DFT results

Task: estimate the r²SCAN result for the SrZrO₃(0001) surface (No. 148).
Answer: surface energy 0.84 J/m2